SevenNet-l3i5 (machine-learned potential) run on Ag2Rh3 (No. 166) finished: lowest optical phonon at the zone centre (negative if imaginary) = 36.60 cm⁻¹
HSE06 run on Ba2MnP2O8 (C2/m), +1.6% biaxial strain in the (001) plane, other dimensions held finished: largest spin moment on one atom = 4.376 μB, energy relative to the unstrained cell = 4.246 meV/atom, mean in-plane stress, positive in tension = 2.460 GPa
PET-OMat-S (machine-learned potential) run on In2S2Se (No. 109) finished: formation energy = -0.54 eV/atom
SevenNet-l3i5 (machine-learned potential) run on TiCaSeO6 (No. 149) finished: shear modulus (Hill average) = 45.55 GPa, Young's modulus (Hill average) = 119.0 GPa, elastic constant C11 = 224.0 GPa, elastic constant C12 = 111.1 GPa, elastic constant C13 = 51.21 GPa, elastic constant C33 = 120.2 GPa